{"compound": "low-density a-InGaZnO₄ (ρ = 5.53 g/cm³)", "system": "In atom (neighbours O at 2.12, 2.14, 2.16, 2.17 and 2.32 Å; nearest metal Zn at 3.07 Å; 5.14 Å from the defect) at an O vacancy holding one H (charge 0; as H on metal; the missing O was bonded to 4 In; nearest metals In at 2.1 Å, In at 2.2 Å, In at 2.6 Å, In at 2.7 Å and Ga at 3.6 Å)", "method": "LAK on r2SCAN geometries", "remark": "not checked against measurements; a learned potential made the glass; the isotropic part lacks core polarization; this form is never the stable one in HSE06", "isotropic part of the ¹¹⁵In hyperfine tensor [MHz]": 8.2, "weakest principal hyperfine coupling to the indium-115 nucleus [MHz]": 7.6, "¹¹⁵In hyperfine coupling tensor principal component (intermediate in magnitude) [MHz]": 7.9, "¹¹⁵In hyperfine coupling tensor principal component (largest in magnitude) [MHz]": 9.1}
{"compound": "C₂H₅ dissociation into CH₃ and CH₂ on the Si-terminated (011) surface of IrSi (lattice axes b < a < c)", "method": "harmonic transition-state theory on RPBE//rev-vdW-DF2", "decadic logarithm of the forward rate coefficient in s⁻¹ at 200 °C": -9.5, "decadic logarithm of the forward rate coefficient in s⁻¹ at 300 °C": -5.6, "decadic logarithm of the forward rate coefficient in s⁻¹ at 400 °C": -2.9, "log10 of the reverse rate constant in s⁻¹ at 300 °C, per site at unit coverages": -3.9}
{"compound": "polar-face SiO₂/4H-SiC structure with one Si atom near the interface replaced by C", "system": "within the 4H-SiC layer, 1.4 Å from its C-polar (000-1) face adjoining SiO₂ at interface 2, site bonded to 4 C", "method": "HSE", "remark": "one site in one model; a metastable level; includes a wider rearrangement of the stack; this method missed its lab check", "Fermi level above the 4H-SiC VBM at which charge states +2 and +1 have equal formation energy [eV]": 1.13, "EC − E(+2/+1) for 4H-SiC [eV]": 2.00, "(+2/+1) charge transition level above the VBM of amorphous SiO₂ [eV]": 3.50, "E_CBM(a-SiO₂) − ε(+2/+1) [eV]": 3.98}
{"compound": "the reaction CH2OH* → HCHO* + H* on Si-terminated hexagonal MoSi2(10-11)", "method": "harmonic transition-state theory on r2SCAN+rVV10//rev-vdW-DF2", "remark": "the same calculation in rev-vdW-DF2 missed its lab check on barriers", "log10 of the reverse rate constant in s⁻¹ at 300 °C, per site at unit coverages": -1.2}
{"compound": "vapor-phase SnH(NH₂)₂ splitting into neutral SnH(NH₂) and NH₂ fragments", "method": "r2SCAN-D4//ωB97X-D3(BJ)", "remark": "not checked against measurements", "energy required to break the bond at T = 0 K [eV]": 1.61}
{"compound": "Si dangling bond backed by two Si and one Ge near the interface of the HfO₂/SiO₂ stack on Si₀.₅Ge₀.₅(001) strained to Si", "system": "0.6 Å into the Si0.5Ge0.5 from interface 4, the lower (001) face of Si0.5Ge0.5 against SiO2, Fermi level at the VBM of Si0.5Ge0.5, against H2 molecules", "method": "r²SCAN", "remark": "one site in one model; not checked against measurements", "E^f (q = 0), H-passivated site as reference [eV]": 0.99, "E^f (q = -1), H-passivated site as reference [eV]": 1.07}
{"compound": "polar o-phase (Pca21) HfO₂ (111) layer between two grounded Rh (111) contacts", "system": "6 cation planes thick, fcc Rh strained to fit the film, abrupt single-domain model, polarization counted from cubic fluorite, planes counted from the interface that the polarization points away from", "method": "r2SCAN+rVV10", "remark": "not checked against measurements", "DOS(EF) of cation plane 1 [per eV per cation]": 0.049, "DOS(EF) of cation plane 2 [per eV per cation]": 0.0027, "DOS(EF) of cation plane 3 [per eV per cation]": 0.00014, "DOS(EF) of cation plane 4 [per eV per cation]": 0.00023, "DOS(EF) of cation plane 5 [per eV per cation]": 0.0045, "DOS(EF) of cation plane 6 [per eV per cation]": 0.078}
{"compound": "orthorhombic HfO₂(100) slab supported on non-crystalline SiO₂", "system": "O atom (bonded to 3 Hf at 2.04 to 2.19 Å; 1.8 Å into the orthorhombic HfO2 from the interface) in a stack", "method": "r2SCAN ΔSCF on HSE06 geometries", "remark": "atoms' shifts narrowly missed their lab check; one small model of the interface", "O 1s core-electron binding-energy shift ΔEb against the site-averaged value inside orthorhombic HfO₂ [eV]": -0.07}
{"compound": "the reaction Ir(CH2CHCCH2)* → Ir* + CH2CHCCH2* on Ir(111)", "method": "harmonic transition-state theory on RPBE//rev-vdW-DF2", "decadic logarithm of the forward rate coefficient in s⁻¹ at 200 °C": 4.3, "decadic logarithm of the forward rate coefficient in s⁻¹ at 300 °C": 5.8, "decadic logarithm of the forward rate coefficient in s⁻¹ at 400 °C": 6.7, "log10 of the reverse rate constant in s⁻¹ at 300 °C, per site at unit coverages": 7.5}
{"compound": "reaction H2* → 2 H* on Al-terminated θ-CuAl2(001) precovered with 15.7 Al per nm²", "system": "1.46 nm² of surface per periodic cell", "method": "harmonic transition-state theory on RPBE//rev-vdW-DF2", "remark": "the surface itself rearranges", "log10 of the reverse rate constant in s⁻¹ at 300 °C, per site at unit coverages": 5.0, "log₁₀ of the surface reaction probability per collision from the gas phase at 300 °C": -8.4}
{"compound": "Ag(100) surface carrying 3.0 adsorbed chlorine atoms per nm², with no termination before adsorption", "system": "reaction Cl(g) → Cl(surface), simulation cell with a 1.33 nm² cross-section parallel to the surface", "method": "r2SCAN+rVV10", "remark": "this method missed its lab check", "mean ΔE_rxn from zero up to this coverage [eV]": -3.49}
{"compound": "α-Al2O3", "space_group": "R-3c", "system": "Ce on Al's site, charge +1, no free-carrier scattering, averaged over directions", "method": "r2SCAN + T-matrix and Boltzmann transport", "remark": "this method missed its lab check on dopants that give free carriers; the defect's scattering is probably a little low; may not be converged in the phonon mesh", "lattice thermal conductivity at 300 K for a defect concentration of 1 × 10¹⁷ cm⁻³ [W m-1 K-1]": 39.5, "κL at 300 K with 1 × 10¹⁸ defects/cm³ [W m-1 K-1]": 39.0, "phonon contribution to the thermal conductivity at 300 K with 1 × 10¹⁹ defects per cm³ [W m-1 K-1]": 36.3, "lattice thermal conductivity (LTC) with 1 × 10^20 defects/cm^3 at T = 300 K [W m-1 K-1]": 25.8, "lattice thermal conductivity at 300 K for a defect concentration of 1 × 10²¹ cm⁻³ [W m-1 K-1]": 10.7}
{"compound": "gaseous Zr(OMe)2", "system": "name: dimethoxozirconium", "method": "binary-encounter-Bethe (BEB) theory on Hartree-Fock orbitals with an ωB97M-V threshold", "remark": "not checked against measurements; Hartree-Fock's electronic state may differ from DFT's; a ground state's spin is unsure; spin-contaminated", "total ionisation cross section σ_ion for 8 eV electrons [Å²]": 1.18, "total ionisation cross section σ_ion for 10 eV electrons [Å²]": 2.18, "total ionisation cross section σ_ion for 12 eV electrons [Å²]": 2.94, "total ionisation cross section σ_ion for 15 eV electrons [Å²]": 4.42, "total ionisation cross section σ_ion for 20 eV electrons [Å²]": 6.95, "total ionisation cross section σ_ion for 30 eV electrons [Å²]": 10.7}
{"compound": "La-doped 180° (100) domain wall (La on the Hf site) in the polar orthorhombic Pca2_1 phase of HfO₂", "system": "with the tetragonal pattern reversed and the polar layers in register, charge -1, defect at (0, 0, 0) of the non-polar parent's cell, one defect per 51 Å² of wall, wall moving with oxygen crossing the cation plane", "method": "LDA on r2SCAN+rVV10 geometries", "remark": "not checked against measurements; uncorrected for its images' field, which can attract the wall", "migration barrier for the domain-wall step through the defect, easier direction [eV]": 0.038, "harder-direction activation barrier for a domain-wall step across the defect [eV]": 0.282, "overall migration barrier of the domain wall past the defect in the easier direction [eV]": 0.551, "overall migration barrier of the domain wall past the defect in the harder direction [eV]": 0.593}
{"compound": "ordered inverse spinel Zn₂SnO₄", "space_group": "#91", "system": "Si_Zn center, 4c Wyckoff site, 4 O neighbors at an average of 1.99 Å, chemical potentials referenced to the elemental phases (Δμi = 0)", "method": "HSE", "remark": "not checked against measurements", "E_form (EF at midgap) [eV]": -4.17, "equilibrium charge state for a mid-gap Fermi level [e]": 2, "E_form at the VBM (q = +2) [eV]": -7.50}
{"compound": "rutile SnO₂", "space_group": "#136", "system": "V_Sn center, charge -1, spin 1/2, about C1 symmetry, nucleus: Sn with 6 O at 2.04 to 2.09 Å, 4.13 Å from the atom with the most spin", "method": "DD-PBE0 on HSE06 geometries", "remark": "the state is in doubt", "site spin magnetisation (Voronoi-cell integration) [electrons]": 0.000}
{"compound": "Pd single atom on freestanding 1H-MoS₂ (monolayer) with a 21.8° tilt grain boundary of 5-7 dislocation cores and Mo-Mo bonds", "system": "at the saddle point for penetration through the sheet", "method": "r2SCAN+rVV10", "deformation energy, E_def, of the 2D sheet [eV]": 1.71}
{"compound": "wurtzite GaN", "space_group": "P63mc", "system": "Pt on Ga's site", "method": "r²SCAN", "remark": "the spin is unsure", "local magnetic moment on the Pt atom in charge state +2, within its PAW sphere [μB]": 0.43, "local magnetic moment on the Pt atom in charge state +1, within its PAW sphere [μB]": 0.91, "local magnetic moment on the Pt atom in charge state 0, within its PAW sphere [μB]": 1.41, "local magnetic moment on the Pt atom in charge state -1, within its PAW sphere [μB]": 1.00, "local magnetic moment on the Pt atom in charge state -2, within its PAW sphere [μB]": 0.52}
{"compound": "N on O's site in amorphous In-Ga-Zn oxide (In:Ga:Zn = 10:1:1)", "system": "at an O site originally bonded to Zn at 1.97 Å, In at 2.13 Å, Ga at 2.15 Å, In at 2.21 Å", "method": "HISS", "remark": "a learned potential made the glass; not checked against measurements, and a related check on crystals missed; a single hole may be bound too weakly; one site in one model", "effective electron correlation energy (U) [eV]": 0.69}
{"compound": "amorphous In-Zn oxide (In:Zn = 5:1)", "system": "In atom (neighbours O at 2.09, 2.14, 2.14, 2.14 and 2.15 Å; nearest metal In at 3.13 Å; 5.09 Å from the defect) at an O vacancy (charge +1; the missing O was bonded to 3 In; nearest metals In at 1.9 Å, In at 2.0 Å, In at 2.1 Å, In at 3.5 Å and In at 3.8 Å)", "method": "HSE06 on r2SCAN geometries", "remark": "a learned potential made the glass; it may ionize in a larger cell; this form is never the stable one in HSE06", "s-like net spin within the atom's PAW radius [electrons]": 0.005, "α minus β p-electron population in the atom's PAW sphere [electrons]": 0.001, "d-orbital spin population in the atom's PAW sphere [electrons]": 0.000}
{"compound": "vanadium on W's site in free-standing monolayer WSe2 (2H) under 2% biaxial compression", "method": "r2SCAN+rVV10", "remark": "depends on the cell's size; such values missed their lab check", "charge-state transition level (+/0) referenced to the VBM [eV]": -0.27, "charge-state transition level (+/0) under the CBM [eV]": 2.03, "ε(+1/0) − E_vac [eV]": -5.53}
{"compound": "amorphous In-Ga-Zn oxide (In:Ga:Zn = 1:3:2)", "system": "Zn atom (bonded to 4 O; 3.13 Å from the defect) at interstitial H (charge -1; as a hydroxyl; nearest metals Ga at 2.4 Å, Ga at 2.4 Å, In at 2.6 Å, In at 2.6 Å and Ga at 3.0 Å)", "method": "r²SCAN", "remark": "not checked against measurements; a learned potential made the glass; it may ionize in a larger cell; metals trap two of the electrons, and in HSE06 such forms are almost never as stable as charge +1; without the cell's charged background, about 0.2 eV higher per unit of positive charge; with the core hole its sign may differ", "initial-state zinc 1s core-electron binding energy minus its mean value in the film without defects [eV]": 0.43, "Zn 1s BE shift (initial state only, same atom, defective minus pristine) [eV]": -0.05}
{"compound": "SrNi₃Ge₂", "space_group": "#194", "method": "GGA-PBEsol", "length of lattice vector a [Å]": 4.0026, "length of lattice vector c [Å]": 14.0513}
{"compound": "gaseous HfF4(PH3)", "system": "name: tetrafluoro(phosphine)hafnium", "method": "ωB97X-D3(BJ)", "θ_max(F–Hf–P) [degrees]": 180}
{"compound": "monoclinic HfO₂", "system": "Tiᵢ center, q = +1, S = 1/2, approximately Ci symmetry", "method": "r2SCAN on HSE06 geometries", "net unpaired spin on all hafnium atoms combined [electrons]": 0.12, "net unpaired spin on all oxygen atoms combined [electrons]": 0.22, "net unpaired spin on all titanium atoms combined [electrons]": 0.66}
{"compound": "an extra Sn atom in amorphous Ru50Ta50", "system": "relaxed from the largest voids, mean over sites", "method": "r²SCAN", "remark": "not checked against measurements; a learned potential made the glass", "E_sol (ref. bulk Sn) [eV]": 0.43}
{"compound": "reaction Rh(EtCp)* + H* → Rh* + EtCpH* on Rh(211)", "system": "EtCpH: 1-ethylcyclopentadiene", "method": "rev-vdW-DF2", "remark": "this method puts whole depositions too far uphill", "ΔrE for separately adsorbed species [eV]": 0.42}
{"compound": "interstitial O in amorphous In-Ga-Zn oxide (In:Ga:Zn = 3:2:1)", "system": "at a site where it rests at charge 0 as a peroxide ion, with O bonded to In at 2.12 Å, In at 2.18 Å, and O bonded to In at 2.19 Å, In at 2.25 Å, Fermi level at the conduction band minimum, against ½O2", "method": "HISS", "remark": "a learned potential made the glass; not checked against measurements, and a related check on crystals missed; one site in one model", "E^f (q = 0) [eV]": 0.49, "E^f (q = -2) [eV]": -1.59}
{"compound": "reaction Ru(dmbd)(CO)2* → Ru(CO)2* + dmbd* on Ru(10-15)", "system": "dmbd: 2,3-dimethylbutadiene", "method": "harmonic transition-state theory on r2SCAN+rVV10//rev-vdW-DF2", "remark": "the same calculation in rev-vdW-DF2 missed its lab check on barriers", "log10 of the reverse rate constant in s⁻¹ at 300 °C, per site at unit coverages": 6.7}
{"compound": "1T-HfS₂ monolayer, free-standing, with one top-side S point vacancy and one Rh atom", "method": "RPBE on r2SCAN+rVV10 geometries", "remark": "not checked against measurements", "ΔE‡ for downward passage through the sheet, relative to the landing site on the upper face [eV]": 1.63, "energy barrier for penetration through the sheet from below, measured from the landing site [eV]": 1.68}
{"compound": "a-SiO₂ slab with 4.1 surface OH per nm²", "system": "(2,4-dimethylpentadienyl)(ethylcyclopentadienyl)ruthenium adsorbed on a full inhibitor layer of bis(dimethylamino)dimethylsilane (bound by SiMe2(NMe2)2 + H* → SiC4H12N* + C2H7N; 2.1 per nm²), cell footprint 1.45 nm²", "method": "transition-state theory on ωB97M-V//r2SCAN+rVV10", "remark": "not checked against measurements; one patch of a glass that a learned potential made; the slab has a lower form; with estimated vibrations", "Arrhenius activation energy of molecular desorption at 250 °C [eV]": 0.81, "log10 of the molecular desorption rate constant in s⁻¹ at 150 °C": 9.2, "log10 of the molecular desorption rate constant in s⁻¹ at 250 °C": 11.1, "log10 of the molecular desorption rate constant in s⁻¹ at 350 °C": 12.3}
{"compound": "W vacancy in amorphous W₆₄B₂₀N₁₆", "system": "arithmetic mean over sites", "method": "PBEsol on r2SCAN geometries", "remark": "not checked against measurements; a learned potential made the glass; sites were chosen for an easy hop of the host's atom", "energy of formation with respect to bulk W [eV]": 2.08}